Simulation summary

Zn2Pt7Ca3 (space group C2/m) by HSE => N(E) within ~0.4 eV of E_F 0.383 states/eV per atom
Sr8Sb5Te (space group I-4), neutral strontium-site vacancy (V_Sr) (site 2 of 2), 28-atom cell by GAM => N(E) within ~0.4 eV of E_F 0.674 states/eV per atom
ReW2TaSe8 (space group Pmm2) by r²SCAN => net magnetization 0.03 μB per atom
Pb3SeTe2 (space group P4/nmm), (001) surface, 18.8 Å film by SCAN+rVV10 (remark: doubtful: it includes the strain energy of another functional's geometry) => surface energy σ 0.30 J m⁻²